- reaction Rh(MeCp)(chd)* → Rh(MeCp)* + chd* on Rh(111) precovered with 10.2 H per nm², 1.57 nm² cell, chd: 1,3-cyclohexadiene: RPBE//rev-vdW-DF2 (remark: any barrier to entering the layer is left out; the saddle is mainly another motion than the bond's breaking) apparent activation energy relative to the gas-phase reactant 2.07 eV
- the reaction H2O* → OH* + H* on Ru(0001) precovered with 1.3 hfac per nm², 1.59 nm² cell, hfac: hexafluoroacetylacetonate: RPBE//rev-vdW-DF2 (remark: the barrier may be too high, as the path starts above the reactants' lowest state; any barrier to entering the layer is left out) apparent activation energy relative to the gas-phase reactant 0.77 eV
- the reaction MoO2(acac)2* → MoO(acac)2* + O* on Mo(321) precovered with 5.4 CH3 per nm², 1.67 nm² cell, acac: acetylacetonate: r²SCAN+rVV10//rev-vdW-DF2 (remark: the same calculation in rev-vdW-DF2 missed its lab check on clean surfaces' barriers; the barrier may be far too high, as the path may not begin at the reactant's lowest pose; the layer rearranges into a higher form than its reference, and a lower one may exist; the search may have missed a lower arrangement of the layer) apparent activation energy relative to the gas-phase reactant -3.80 eV
- surface reaction RhCl(CO)2(ads) → Rh(CO)2(ads) + Cl(ads) on Al/Rh-terminated RhAl(110) with 15.8 Rh adatoms per nm², 1.01 nm² cell: optB88-vdW//rev-vdW-DF2 (remark: the same calculation in rev-vdW-DF2 missed its lab check on clean surfaces' barriers) apparent activation energy relative to the gas-phase reactant -3.89 eV